First-principles data

| formula | symmetry | theory | remark | result |
|---|---|---|---|---|
| BaHfS3 | R-3c | MS1 | doubtful | directionally averaged hole effective mass (harmonic mean) 0.382 m_0 |
| NiAl₂ | P-62m | MS-B86bl | - | average volume per atom 13.4 Å3/atom |